Relaxed structures from a DFT study of the reaction Si-H* + Al(OMe)3 → Si-Al(OMe)2* + MeOH (ligand exchange on a hydrogen-ended surface) on Si(100)-(2×1), with one H on each dimer atom

They can include metastable forms, forms that only their symmetry keeps from distorting, and reference structures, such as a clean host or a free molecule. Many lattices were held, and may come from another functional. Learned potentials proposed many of the starting structures, and made any amorphous part.

A slab (1 Al, 3 C, 33 H, 3 O and 56 Si atoms), relaxed in r2SCAN+rVV10 with the first 32 atoms held:
96
Lattice="10.8715 0 0 0 10.8715 0 0 0 27.5" pbc="T T F"
H 0.806 0.806 6.005
H 6.239 0.804 6
H 1.912 1.912 6.005
H 7.35 1.914 6
H 3.524 3.524 6.005
H 8.957 3.522 6
H 4.63 4.63 6.005
H 10.068 4.632 6
H 0.804 6.239 6
H 6.242 6.242 6.005
H 7.348 7.348 6.005
H 1.914 7.35 6
H 3.522 8.957 6
H 8.959 8.959 6.005
H 4.632 10.068 6
H 10.066 10.066 6.005
Si 0 0 6.928
Si 5.436 0 6.928
Si 2.718 2.718 6.928
Si 8.154 2.718 6.928
Si 0 5.436 6.928
Si 5.436 5.436 6.928
Si 2.718 8.154 6.928
Si 8.154 8.154 6.928
Si 4.077 1.359 8.287
Si 9.513 1.359 8.287
Si 1.359 4.077 8.287
Si 6.795 4.077 8.287
Si 4.077 6.795 8.287
Si 9.513 6.795 8.287
Si 1.359 9.513 8.287
Si 6.795 9.513 8.287
Si 8.132 0.025 9.642
Si 5.461 2.696 9.642
Si 10.847 2.739 9.642
Si 8.178 5.409 9.639
Si 2.695 5.461 9.642
Si 0.024 8.132 9.643
Si 5.41 8.177 9.641
Si 2.739 10.849 9.64
Si 1.359 1.359 10.915
Si 4.079 4.079 10.913
Si 6.792 6.788 10.906
Si 9.516 9.518 10.917
Si 6.799 1.363 11.082
Si 9.512 4.075 11.082
Si 1.359 6.797 11.083
Si 4.071 9.512 11.078
Si 0.003 0.003 12.242
Si 2.718 2.721 12.221
Si 5.438 5.434 12.232
Si 8.154 8.146 12.211
Si 5.427 0.008 12.468
Si 8.153 2.723 12.492
Si 0.002 5.432 12.478
Si 2.715 8.156 12.488
Si 9.606 1.305 13.739
Si 3.997 1.44 13.711
Si 1.435 3.995 13.715
Si 6.717 4.157 13.735
Si 4.153 6.717 13.722
Si 9.435 6.869 13.707
Si 6.85 9.424 13.686
Si 1.287 9.596 13.74
Si 4.924 3.222 14.943
Si 3.222 4.926 14.934
Si 7.65 5.954 14.941
Si 5.942 7.649 14.938
Si 10.369 8.642 14.942
Si 8.67 10.332 14.854
Si 2.224 0.516 14.951
Si 0.527 2.217 14.97
H 8.126 10.693 16.226
H 2.653 0.147 16.328
H 0.171 2.641 16.349
H 5.284 2.832 16.336
H 2.841 5.304 16.328
H 8.041 5.603 16.337
H 5.569 8.047 16.328
H 10.709 8.241 16.334
H 8.222 2.907 16.381
O 10.54 0.064 17.498
C 8.232 2.94 17.484
H 1.211 9.58 17.748
H 9.165 3.431 17.791
H 7.394 3.574 17.797
Al 8.884 0.184 17.928
O 8.093 1.669 18.045
H 7.625 7.896 18.151
C 0.669 10.35 18.309
H 9.371 8.133 18.372
H 1.393 0.238 18.627
C 8.381 8.403 18.767
O 8.158 9.788 18.782
H 0.252 9.878 19.21
H 8.304 8.004 19.785

A slab (1 Al, 3 C, 33 H, 3 O and 56 Si atoms), relaxed in r2SCAN+rVV10 with the first 32 atoms held:
96
Lattice="10.8715 0 0 0 10.8715 0 0 0 27.5" pbc="T T F"
H 0.806 0.806 6.005
H 6.239 0.804 6
H 1.912 1.912 6.005
H 7.35 1.914 6
H 3.524 3.524 6.005
H 8.957 3.522 6
H 4.63 4.63 6.005
H 10.068 4.632 6
H 0.804 6.239 6
H 6.242 6.242 6.005
H 7.348 7.348 6.005
H 1.914 7.35 6
H 3.522 8.957 6
H 8.959 8.959 6.005
H 4.632 10.068 6
H 10.066 10.066 6.005
Si 0 0 6.928
Si 5.436 0 6.928
Si 2.718 2.718 6.928
Si 8.154 2.718 6.928
Si 0 5.436 6.928
Si 5.436 5.436 6.928
Si 2.718 8.154 6.928
Si 8.154 8.154 6.928
Si 4.077 1.359 8.287
Si 9.513 1.359 8.287
Si 1.359 4.077 8.287
Si 6.795 4.077 8.287
Si 4.077 6.795 8.287
Si 9.513 6.795 8.287
Si 1.359 9.513 8.287
Si 6.795 9.513 8.287
Si 8.131 0.025 9.642
Si 5.461 2.693 9.641
Si 10.848 2.74 9.641
Si 8.177 5.409 9.642
Si 2.694 5.461 9.641
Si 0.02 8.133 9.641
Si 5.412 8.175 9.641
Si 2.744 10.847 9.641
Si 1.357 1.355 10.911
Si 4.078 4.076 10.909
Si 6.796 6.794 10.911
Si 9.512 9.516 10.916
Si 6.797 1.362 11.084
Si 9.511 4.072 11.084
Si 1.356 6.797 11.079
Si 4.079 9.513 11.082
Si -0.001 0.003 12.232
Si 2.713 2.721 12.217
Si 5.436 5.434 12.225
Si 8.142 8.164 12.222
Si 8.163 2.707 12.495
Si 10.864 5.44 12.476
Si 2.711 8.158 12.478
Si 5.45 10.865 12.482
Si 9.582 1.251 13.74
Si 3.995 1.427 13.699
Si 1.427 3.999 13.711
Si 6.727 4.16 13.726
Si 4.155 6.726 13.705
Si 9.43 6.886 13.704
Si 6.897 9.453 13.735
Si 1.274 9.588 13.725
Si 2.216 0.507 14.933
Si 0.509 2.206 14.931
Si 4.901 3.238 14.895
Si 3.208 4.947 14.921
Si 7.634 5.979 14.925
Si 5.925 7.672 14.931
Si 10.338 8.676 14.933
Si 8.635 10.388 15.041
H 2.624 0.143 16.323
H 0.156 2.594 16.33
H 5.22 2.864 16.321
H 8.294 3.062 16.349
H 2.848 5.307 16.324
H 8.027 5.629 16.324
H 5.523 8.019 16.321
H 10.744 8.238 16.303
H 6.374 1.772 17.061
H 0.23 10.68 17.244
C 8.009 2.877 17.388
Al 8.079 10.817 17.406
O 7.243 1.647 17.481
H 7.4 3.695 17.768
O 6.778 9.859 17.938
H 8.891 2.724 18.004
C 10.802 0.031 18.279
O 9.428 0.284 18.395
H 7.011 7.856 18.428
H 0.507 0.905 18.607
C 6.636 8.801 18.848
H 0.226 10.048 18.9
H 5.576 8.659 19.086
H 7.173 8.991 19.786

A slab (1 Al, 3 C, 33 H, 3 O and 56 Si atoms), relaxed in r2SCAN+rVV10 with the first 32 atoms held:
96
Lattice="10.8715 0 0 0 10.8715 0 0 0 27.5" pbc="T T F"
H 0.806 0.806 6.005
H 6.239 0.804 6
H 1.912 1.912 6.005
H 7.35 1.914 6
H 3.524 3.524 6.005
H 8.957 3.522 6
H 4.63 4.63 6.005
H 10.068 4.632 6
H 0.804 6.239 6
H 6.242 6.242 6.005
H 7.348 7.348 6.005
H 1.914 7.35 6
H 3.522 8.957 6
H 8.959 8.959 6.005
H 4.632 10.068 6
H 10.066 10.066 6.005
Si 0 0 6.928
Si 5.436 0 6.928
Si 2.718 2.718 6.928
Si 8.154 2.718 6.928
Si 0 5.436 6.928
Si 5.436 5.436 6.928
Si 2.718 8.154 6.928
Si 8.154 8.154 6.928
Si 4.077 1.359 8.287
Si 9.513 1.359 8.287
Si 1.359 4.077 8.287
Si 6.795 4.077 8.287
Si 4.077 6.795 8.287
Si 9.513 6.795 8.287
Si 1.359 9.513 8.287
Si 6.795 9.513 8.287
Si 8.129 0.025 9.641
Si 5.459 2.696 9.641
Si 10.848 2.742 9.643
Si 8.178 5.41 9.639
Si 2.696 5.458 9.643
Si 0.024 8.13 9.642
Si 5.412 8.177 9.642
Si 2.739 10.849 9.64
Si 1.36 1.36 10.915
Si 4.078 4.075 10.916
Si 6.793 6.786 10.909
Si 9.512 9.514 10.912
Si 6.796 1.363 11.081
Si 9.512 4.079 11.083
Si 1.358 6.793 11.081
Si 4.072 9.512 11.079
Si 10.869 0.003 12.228
Si 2.722 2.715 12.231
Si 5.438 5.431 12.232
Si 8.156 8.142 12.216
Si 5.427 0.008 12.471
Si 8.149 2.727 12.486
Si 0.002 5.433 12.486
Si 2.715 8.15 12.48
Si 9.602 1.309 13.721
Si 4.003 1.435 13.729
Si 1.441 3.995 13.722
Si 6.714 4.154 13.737
Si 4.15 6.713 13.719
Si 9.434 6.87 13.724
Si 6.851 9.423 13.685
Si 1.28 9.589 13.716
Si 8.666 10.348 14.846
Si 2.213 0.498 14.936
Si 3.227 4.924 14.944
Si 7.64 5.953 14.944
Si 5.936 7.648 14.932
Si 10.369 8.656 14.944
Si 0.528 2.208 14.954
Si 4.93 3.219 14.96
H 8.18 10.708 16.227
H 2.569 0.108 16.329
H 8.567 3.109 16.335
H 2.843 5.311 16.333
H 8.008 5.615 16.349
H 5.564 8.037 16.324
H 0.189 2.571 16.354
H 5.311 2.836 16.35
H 10.72 8.315 16.351
H 5.144 10.639 16.693
C 8.616 3.109 17.438
H 8.066 8.372 17.46
H 9.315 3.9 17.736
C 5.286 0.006 17.759
H 7.617 3.372 17.81
O 9.065 1.871 17.933
Al 8.101 0.48 18.048
O 6.437 0.778 17.954
H 4.405 0.566 18.092
H 5.314 9.929 18.313
C 8.396 8.596 18.49
O 8.807 9.93 18.636
H 9.233 7.926 18.716
H 7.567 8.348 19.165

A slab (1 Al, 3 C, 33 H, 3 O and 56 Si atoms), relaxed in r2SCAN+rVV10 with the first 32 atoms held:
96
Lattice="10.8715 0 0 0 10.8715 0 0 0 27.5" pbc="T T F"
H 0.806 0.806 6.005
H 6.239 0.804 6
H 1.912 1.912 6.005
H 7.35 1.914 6
H 3.524 3.524 6.005
H 8.957 3.522 6
H 4.63 4.63 6.005
H 10.068 4.632 6
H 0.804 6.239 6
H 6.242 6.242 6.005
H 7.348 7.348 6.005
H 1.914 7.35 6
H 3.522 8.957 6
H 8.959 8.959 6.005
H 4.632 10.068 6
H 10.066 10.066 6.005
Si 0 0 6.928
Si 5.436 0 6.928
Si 2.718 2.718 6.928
Si 8.154 2.718 6.928
Si 0 5.436 6.928
Si 5.436 5.436 6.928
Si 2.718 8.154 6.928
Si 8.154 8.154 6.928
Si 4.077 1.359 8.287
Si 9.513 1.359 8.287
Si 1.359 4.077 8.287
Si 6.795 4.077 8.287
Si 4.077 6.795 8.287
Si 9.513 6.795 8.287
Si 1.359 9.513 8.287
Si 6.795 9.513 8.287
Si 8.13 0.02 9.643
Si 5.458 2.693 9.641
Si 10.849 2.744 9.64
Si 8.178 5.414 9.641
Si 2.692 5.458 9.641
Si 0.022 8.129 9.643
Si 5.416 8.178 9.642
Si 2.745 10.848 9.64
Si 1.364 1.363 10.907
Si 4.074 4.074 10.911
Si 6.797 6.795 10.916
Si 9.508 9.507 10.918
Si 6.792 1.354 11.081
Si 9.513 4.081 11.079
Si 1.357 6.794 11.083
Si 4.08 9.512 11.081
Si 0.006 0.001 12.212
Si 2.72 2.715 12.232
Si 5.431 5.436 12.218
Si 8.157 8.145 12.246
Si 8.146 2.724 12.469
Si 10.87 5.436 12.489
Si 2.723 8.151 12.475
Si 5.433 10.87 12.491
Si 9.599 1.301 13.693
Si 3.999 1.437 13.734
Si 1.437 3.999 13.722
Si 6.714 4.158 13.705
Si 4.159 6.718 13.713
Si 9.436 6.862 13.75
Si 6.851 9.415 13.737
Si 1.288 9.593 13.7
Si 2.203 0.502 14.94
Si 0.507 2.208 14.938
Si 4.934 3.233 14.937
Si 3.228 4.932 14.934
Si 10.397 8.657 14.942
Si 8.698 10.344 14.857
Si 7.636 5.926 14.952
Si 5.938 7.621 14.967
H 2.554 0.113 16.336
H 0.109 2.581 16.327
H 5.327 2.874 16.33
H 2.852 5.314 16.327
H 7.986 5.479 16.327
H 5.517 7.979 16.347
H 10.812 8.351 16.336
H 5.335 10.812 16.316
H 8.339 10.841 16.251
C 5.258 10.759 17.416
H 9.584 6.792 17.544
O 8.157 8.289 17.465
H 4.706 0.775 17.748
H 4.659 9.873 17.664
Al 7.996 9.934 17.907
O 6.512 10.727 18.027
C 8.918 7.352 18.21
H 8.252 6.633 18.702
O 9.293 10.553 18.797
H 10.301 1.472 18.971
H 9.537 7.839 18.973
C 9.464 0.93 19.427
H 8.568 1.561 19.358
H 9.695 0.783 20.488

A slab (1 Al, 3 C, 33 H, 3 O and 56 Si atoms), relaxed in r2SCAN+rVV10 with the first 32 atoms held:
96
Lattice="10.8715 0 0 0 10.8715 0 0 0 27.5" pbc="T T F"
H 0.806 0.806 6.005
H 6.239 0.804 6
H 1.912 1.912 6.005
H 7.35 1.914 6
H 3.524 3.524 6.005
H 8.957 3.522 6
H 4.63 4.63 6.005
H 10.068 4.632 6
H 0.804 6.239 6
H 6.242 6.242 6.005
H 7.348 7.348 6.005
H 1.914 7.35 6
H 3.522 8.957 6
H 8.959 8.959 6.005
H 4.632 10.068 6
H 10.066 10.066 6.005
Si 0 0 6.928
Si 5.436 0 6.928
Si 2.718 2.718 6.928
Si 8.154 2.718 6.928
Si 0 5.436 6.928
Si 5.436 5.436 6.928
Si 2.718 8.154 6.928
Si 8.154 8.154 6.928
Si 4.077 1.359 8.287
Si 9.513 1.359 8.287
Si 1.359 4.077 8.287
Si 6.795 4.077 8.287
Si 4.077 6.795 8.287
Si 9.513 6.795 8.287
Si 1.359 9.513 8.287
Si 6.795 9.513 8.287
Si 8.133 0.024 9.644
Si 5.461 2.695 9.642
Si 10.847 2.737 9.641
Si 8.177 5.41 9.64
Si 2.695 5.461 9.641
Si 0.023 8.133 9.643
Si 5.409 8.178 9.639
Si 2.74 10.848 9.641
Si 1.357 1.356 10.915
Si 4.079 4.079 10.91
Si 6.79 6.792 10.906
Si 9.517 9.518 10.92
Si 6.799 1.36 11.085
Si 9.508 4.068 11.08
Si 1.359 6.797 11.082
Si 4.076 9.514 11.08
Si 2.716 2.722 12.217
Si 5.44 5.433 12.229
Si 8.148 8.152 12.214
Si 0.008 10.87 12.247
Si 5.43 0.008 12.478
Si 8.153 2.715 12.498
Si 10.869 5.427 12.467
Si 2.719 8.159 12.484
Si 9.613 1.3 13.745
Si 3.988 1.439 13.71
Si 1.428 3.995 13.707
Si 6.712 4.152 13.736
Si 4.154 6.719 13.713
Si 9.427 6.859 13.691
Si 6.854 9.427 13.709
Si 1.297 9.592 13.746
Si 4.901 3.232 14.932
Si 3.209 4.937 14.922
Si 7.65 5.947 14.94
Si 5.941 7.641 14.941
Si 10.378 8.615 14.923
Si 8.694 10.321 14.871
Si 2.221 0.518 14.964
Si 0.529 2.225 14.975
H 2.677 0.16 16.333
H 5.231 2.863 16.337
H 2.831 5.314 16.316
H 8.043 5.587 16.334
H 5.557 8.032 16.329
H 10.693 8.17 16.306
H 8.273 10.659 16.296
H 0.152 2.642 16.351
H 7.727 2.707 16.434
C 7.793 2.498 17.514
H 1.553 9.213 17.524
O 0.077 10.654 17.491
H 6.911 1.906 17.796
O 8.999 1.854 17.818
Al 9.344 0.2 17.893
H 7.738 3.458 18.04
H 8.89 8.143 18.082
C 0.93 9.791 18.216
H 7.169 8.414 18.423
C 8.186 8.645 18.764
H 0.372 9.081 18.841
O 8.377 10.037 18.818
H 1.596 10.371 18.865
H 8.315 8.207 19.76

A slab (1 Al, 3 C, 33 H, 3 O and 56 Si atoms), relaxed in r2SCAN+rVV10 with the first 32 atoms held:
96
Lattice="10.8715 0 0 0 10.8715 0 0 0 27.5" pbc="T T F"
H 0.806 0.806 6.006
H 6.239 0.804 6
H 1.912 1.912 6.006
H 7.35 1.914 6
H 3.524 3.524 6.006
H 8.957 3.522 6
H 4.63 4.63 6.006
H 10.068 4.632 6
H 0.804 6.239 6
H 6.242 6.242 6.006
H 7.348 7.348 6.006
H 1.914 7.35 6
H 3.522 8.957 6
H 8.959 8.959 6.006
H 4.632 10.068 6
H 10.066 10.066 6.006
Si 0 0 6.928
Si 5.436 0 6.928
Si 2.718 2.718 6.928
Si 8.154 2.718 6.928
Si 0 5.436 6.928
Si 5.436 5.436 6.928
Si 2.718 8.154 6.928
Si 8.154 8.154 6.928
Si 4.077 1.359 8.287
Si 9.513 1.359 8.287
Si 1.359 4.077 8.287
Si 6.795 4.077 8.287
Si 4.077 6.795 8.287
Si 9.513 6.795 8.287
Si 1.359 9.513 8.287
Si 6.795 9.513 8.287
Si 8.133 0.025 9.643
Si 5.461 2.696 9.642
Si 10.847 2.739 9.643
Si 8.178 5.41 9.64
Si 2.695 5.462 9.642
Si 0.024 8.132 9.644
Si 5.41 8.178 9.641
Si 2.739 10.848 9.641
Si 1.358 1.358 10.917
Si 4.079 4.08 10.912
Si 6.79 6.789 10.907
Si 9.517 9.517 10.918
Si 6.799 1.363 11.082
Si 9.512 4.074 11.082
Si 1.36 6.798 11.084
Si 4.071 9.512 11.08
Si 2.718 2.723 12.219
Si 5.438 5.434 12.232
Si 8.152 8.147 12.212
Si 0.007 10.87 12.245
Si 5.428 0.008 12.469
Si 8.153 2.722 12.492
Si 0.001 5.432 12.476
Si 2.715 8.157 12.492
Si 9.608 1.304 13.737
Si 3.995 1.44 13.708
Si 1.435 3.997 13.715
Si 6.716 4.156 13.735
Si 4.154 6.717 13.723
Si 9.432 6.867 13.704
Si 6.851 9.426 13.69
Si 1.288 9.592 13.75
Si 4.921 3.22 14.94
Si 3.221 4.926 14.936
Si 7.65 5.952 14.941
Si 5.944 7.649 14.939
Si 10.365 8.634 14.945
Si 8.676 10.331 14.855
Si 2.225 0.519 14.954
Si 0.529 2.218 14.968
H 8.159 10.691 16.239
H 2.666 0.165 16.33
H 0.17 2.641 16.347
H 5.281 2.827 16.333
H 8.198 2.873 16.317
H 2.84 5.303 16.329
H 8.039 5.603 16.337
H 5.572 8.047 16.328
H 10.675 8.225 16.341
C 8.238 2.93 17.419
O 10.661 0.043 17.49
H 1.318 9.524 17.576
H 7.372 3.517 17.747
H 9.147 3.483 17.689
Al 9.009 0.187 17.906
O 8.2 1.665 18.009
C 0.729 10.165 18.241
H 6.552 8.785 18.813
O 8.374 9.753 18.774
H 1.422 10.84 18.758
H 0.243 9.522 18.984
C 7.098 9.575 19.344
H 6.494 10.492 19.311
H 7.197 9.269 20.391

A slab (1 Al, 2 C, 29 H, 2 O and 56 Si atoms), relaxed in r2SCAN+rVV10 with the first 32 atoms held:
90
Lattice="10.8715 0 0 0 10.8715 0 0 0 27.5" pbc="T T F"
H 0.806 0.806 6.005
H 6.239 0.804 6
H 1.912 1.912 6.005
H 7.35 1.914 6
H 3.524 3.524 6.005
H 8.957 3.522 6
H 4.63 4.63 6.005
H 10.068 4.632 6
H 0.804 6.239 6
H 6.242 6.242 6.005
H 7.348 7.348 6.005
H 1.914 7.35 6
H 3.522 8.957 6
H 8.959 8.959 6.005
H 4.632 10.068 6
H 10.066 10.066 6.005
Si 0 0 6.928
Si 5.436 0 6.928
Si 2.718 2.718 6.928
Si 8.154 2.718 6.928
Si 0 5.436 6.928
Si 5.436 5.436 6.928
Si 2.718 8.154 6.928
Si 8.154 8.154 6.928
Si 4.077 1.359 8.287
Si 9.513 1.359 8.287
Si 1.359 4.077 8.287
Si 6.795 4.077 8.287
Si 4.077 6.795 8.287
Si 9.513 6.795 8.287
Si 1.359 9.513 8.287
Si 6.795 9.513 8.287
Si 8.129 0.024 9.642
Si 5.457 2.696 9.642
Si 10.848 2.742 9.642
Si 8.178 5.411 9.64
Si 2.695 5.459 9.643
Si 0.023 8.13 9.64
Si 5.413 8.176 9.643
Si 2.745 10.847 9.639
Si 1.364 1.36 10.907
Si 4.077 4.078 10.917
Si 6.793 6.788 10.912
Si 9.513 9.512 10.911
Si 6.793 1.362 11.081
Si 9.51 4.077 11.082
Si 1.357 6.796 11.082
Si 4.076 9.512 11.082
Si 0.005 0.003 12.216
Si 2.714 2.72 12.227
Si 5.439 5.431 12.235
Si 8.153 8.149 12.22
Si 5.434 0.003 12.481
Si 8.15 2.72 12.484
Si 10.868 5.438 12.483
Si 2.715 8.154 12.483
Si 9.59 1.277 13.699
Si 3.995 1.437 13.72
Si 1.431 4.001 13.721
Si 6.716 4.15 13.737
Si 4.152 6.717 13.719
Si 9.427 6.872 13.722
Si 6.876 9.434 13.706
Si 1.276 9.595 13.717
Si 2.202 0.512 14.936
Si 0.493 2.21 14.932
Si 4.92 3.224 14.945
Si 3.221 4.929 14.938
Si 7.641 5.947 14.948
Si 5.94 7.654 14.933
Si 10.352 8.669 14.933
Si 8.654 10.379 14.94
H 2.578 0.133 16.331
H 0.105 2.577 16.328
H 5.274 2.838 16.341
H 2.843 5.31 16.332
H 8.021 5.585 16.347
H 5.56 8.047 16.324
H 10.737 8.291 16.326
Al 8.018 0.305 17.125
O 7.867 1.975 17.291
H 8.041 8.263 17.65
H 6.728 3.474 18.121
C 7.577 2.83 18.376
O 7.734 10.172 18.454
H 8.441 3.471 18.582
C 7.808 8.772 18.597
H 6.851 8.384 18.961
H 7.329 2.273 19.287
H 8.586 8.511 19.323

A slab (1 Al, 2 C, 29 H, 2 O and 56 Si atoms), relaxed in r2SCAN+rVV10 with the first 32 atoms held:
90
Lattice="10.8715 0 0 0 10.8715 0 0 0 27.5" pbc="T T F"
H 0.806 0.806 6.005
H 6.239 0.804 6
H 1.912 1.912 6.005
H 7.35 1.914 6
H 3.524 3.524 6.005
H 8.957 3.522 6
H 4.63 4.63 6.005
H 10.068 4.632 6
H 0.804 6.239 6
H 6.242 6.242 6.005
H 7.348 7.348 6.005
H 1.914 7.35 6
H 3.522 8.957 6
H 8.959 8.959 6.005
H 4.632 10.068 6
H 10.066 10.066 6.005
Si 0 0 6.928
Si 5.436 0 6.928
Si 2.718 2.718 6.928
Si 8.154 2.718 6.928
Si 0 5.436 6.928
Si 5.436 5.436 6.928
Si 2.718 8.154 6.928
Si 8.154 8.154 6.928
Si 4.077 1.359 8.287
Si 9.513 1.359 8.287
Si 1.359 4.077 8.287
Si 6.795 4.077 8.287
Si 4.077 6.795 8.287
Si 9.513 6.795 8.287
Si 1.359 9.513 8.287
Si 6.795 9.513 8.287
Si 8.129 0.025 9.642
Si 5.458 2.696 9.641
Si 10.848 2.742 9.642
Si 8.177 5.412 9.64
Si 2.695 5.46 9.643
Si 0.023 8.13 9.64
Si 5.412 8.176 9.643
Si 2.745 10.847 9.639
Si 1.365 1.36 10.906
Si 4.078 4.078 10.916
Si 6.793 6.789 10.914
Si 9.513 9.513 10.911
Si 6.794 1.363 11.081
Si 9.51 4.079 11.083
Si 1.357 6.796 11.082
Si 4.076 9.512 11.083
Si 0.006 0.002 12.215
Si 2.714 2.721 12.226
Si 5.44 5.43 12.236
Si 8.152 8.153 12.221
Si 5.434 0.004 12.48
Si 8.151 2.722 12.484
Si 10.867 5.44 12.485
Si 2.713 8.155 12.484
Si 9.592 1.278 13.696
Si 3.995 1.438 13.718
Si 1.431 4.001 13.72
Si 6.718 4.15 13.739
Si 4.151 6.717 13.719
Si 9.427 6.878 13.723
Si 6.874 9.437 13.708
Si 1.274 9.595 13.719
Si 2.203 0.512 14.935
Si 0.495 2.21 14.932
Si 4.92 3.224 14.945
Si 3.221 4.929 14.938
Si 7.641 5.95 14.947
Si 5.938 7.654 14.933
Si 10.349 8.676 14.939
Si 8.648 10.387 14.942
H 2.583 0.133 16.329
H 0.111 2.577 16.328
H 5.27 2.835 16.342
H 2.842 5.308 16.332
H 8.026 5.592 16.344
H 5.555 8.043 16.324
H 10.736 8.293 16.33
Al 8.013 0.441 17.079
O 7.974 2.126 17.155
H 7.897 8.447 17.791
H 6.855 3.659 17.954
C 7.727 3.042 18.2
H 8.59 3.706 18.317
O 7.629 10.414 18.457
C 7.602 9.023 18.681
H 6.592 8.71 18.966
H 7.538 2.539 19.155
H 8.287 8.765 19.495

A slab (1 Al, 2 C, 29 H, 2 O and 56 Si atoms), relaxed in r2SCAN+rVV10 with the first 32 atoms held:
90
Lattice="10.8715 0 0 0 10.8715 0 0 0 27.5" pbc="T T F"
H 0.806 0.806 6.005
H 6.239 0.804 6
H 1.912 1.912 6.005
H 7.35 1.914 6
H 3.524 3.524 6.005
H 8.957 3.522 6
H 4.63 4.63 6.005
H 10.068 4.632 6
H 0.804 6.239 6
H 6.242 6.242 6.005
H 7.348 7.348 6.005
H 1.914 7.35 6
H 3.522 8.957 6
H 8.959 8.959 6.005
H 4.632 10.068 6
H 10.066 10.066 6.005
Si 0 0 6.928
Si 5.436 0 6.928
Si 2.718 2.718 6.928
Si 8.154 2.718 6.928
Si 0 5.436 6.928
Si 5.436 5.436 6.928
Si 2.718 8.154 6.928
Si 8.154 8.154 6.928
Si 4.077 1.359 8.287
Si 9.513 1.359 8.287
Si 1.359 4.077 8.287
Si 6.795 4.077 8.287
Si 4.077 6.795 8.287
Si 9.513 6.795 8.287
Si 1.359 9.513 8.287
Si 6.795 9.513 8.287
Si 8.13 0.024 9.641
Si 5.459 2.695 9.642
Si 10.847 2.742 9.641
Si 8.177 5.411 9.642
Si 2.694 5.46 9.642
Si 0.022 8.13 9.641
Si 5.413 8.176 9.642
Si 2.744 10.847 9.641
Si 1.36 1.36 10.908
Si 4.076 4.077 10.913
Si 6.794 6.792 10.914
Si 9.512 9.513 10.912
Si 6.795 1.361 11.082
Si 9.51 4.075 11.084
Si 1.357 6.794 11.081
Si 4.079 9.511 11.082
Si 0.001 0.003 12.22
Si 2.714 2.719 12.223
Si 5.435 5.434 12.23
Si 8.152 8.154 12.224
Si 5.44 0 12.482
Si 8.153 2.717 12.488
Si 10.868 5.437 12.483
Si 2.715 8.153 12.48
Si 9.591 1.273 13.716
Si 3.996 1.435 13.71
Si 1.433 4 13.72
Si 6.713 4.152 13.728
Si 4.15 6.717 13.718
Si 9.429 6.875 13.72
Si 6.881 9.438 13.719
Si 1.277 9.592 13.712
Si 2.211 0.504 14.93
Si 0.509 2.204 14.932
Si 4.916 3.221 14.936
Si 3.221 4.93 14.938
Si 7.636 5.951 14.937
Si 5.935 7.655 14.933
Si 10.356 8.671 14.93
Si 8.652 10.383 14.972
H 8.241 2.931 16.231
H 2.59 0.126 16.324
H 0.141 2.565 16.333
H 5.272 2.824 16.33
H 2.843 5.306 16.332
H 8.021 5.589 16.332
H 5.554 8.041 16.325
H 10.755 8.287 16.317
Al 8.134 0.059 17.284
C 8.139 2.929 17.328
H 8.21 7.943 17.333
H 7.25 3.516 17.583
H 9.016 3.434 17.748
O 8.025 1.635 17.855
C 8.013 8.305 18.353
O 7.914 9.706 18.418
H 7.078 7.849 18.696
H 8.827 7.956 18.998

A slab (1 Al, 2 C, 29 H, 2 O and 56 Si atoms), relaxed in r2SCAN+rVV10 with the first 32 atoms held:
90
Lattice="10.8715 0 0 0 10.8715 0 0 0 27.5" pbc="T T F"
H 0.806 0.806 6.006
H 6.239 0.804 6
H 1.912 1.912 6.006
H 7.35 1.914 6
H 3.524 3.524 6.006
H 8.957 3.522 6
H 4.63 4.63 6.006
H 10.068 4.632 6
H 0.804 6.239 6
H 6.242 6.242 6.006
H 7.348 7.348 6.006
H 1.914 7.35 6
H 3.522 8.957 6
H 8.959 8.959 6.006
H 4.632 10.068 6
H 10.066 10.066 6.006
Si 0 0 6.928
Si 5.436 0 6.928
Si 2.718 2.718 6.928
Si 8.154 2.718 6.928
Si 0 5.436 6.928
Si 5.436 5.436 6.928
Si 2.718 8.154 6.928
Si 8.154 8.154 6.928
Si 4.077 1.359 8.287
Si 9.513 1.359 8.287
Si 1.359 4.077 8.287
Si 6.795 4.077 8.287
Si 4.077 6.795 8.287
Si 9.513 6.795 8.287
Si 1.359 9.513 8.287
Si 6.795 9.513 8.287
Si 8.129 0.025 9.642
Si 5.458 2.696 9.642
Si 10.848 2.742 9.642
Si 8.177 5.412 9.641
Si 2.695 5.46 9.644
Si 0.023 8.13 9.641
Si 5.413 8.176 9.644
Si 2.745 10.847 9.639
Si 1.365 1.36 10.907
Si 4.078 4.079 10.918
Si 6.793 6.79 10.915
Si 9.513 9.513 10.911
Si 6.794 1.363 11.082
Si 9.511 4.079 11.083
Si 1.358 6.796 11.083
Si 4.076 9.512 11.083
Si 0.006 0.003 12.215
Si 2.715 2.721 12.227
Si 5.44 5.432 12.237
Si 8.152 8.153 12.222
Si 5.434 0.004 12.481
Si 8.151 2.721 12.484
Si 10.868 5.44 12.484
Si 2.714 8.155 12.485
Si 9.592 1.277 13.696
Si 3.995 1.438 13.72
Si 1.431 4.001 13.721
Si 6.719 4.15 13.739
Si 4.152 6.718 13.722
Si 9.428 6.878 13.723
Si 6.874 9.437 13.711
Si 1.275 9.595 13.719
Si 2.203 0.513 14.935
Si 0.494 2.21 14.932
Si 4.921 3.224 14.946
Si 3.221 4.929 14.939
Si 7.643 5.949 14.947
Si 5.94 7.654 14.937
Si 10.35 8.675 14.938
Si 8.65 10.386 14.943
H 2.58 0.134 16.33
H 0.109 2.576 16.328
H 5.271 2.836 16.343
H 2.843 5.307 16.333
H 8.028 5.59 16.344
H 5.562 8.044 16.329
H 10.737 8.292 16.33
Al 8.042 0.428 17.093
O 7.957 2.11 17.167
H 7.998 8.426 17.812
H 6.872 3.676 17.944
C 7.719 3.032 18.208
H 8.6 3.669 18.345
O 7.728 10.391 18.482
C 7.75 9.001 18.716
H 6.769 8.667 19.07
H 7.495 2.534 19.158
H 8.494 8.764 19.484
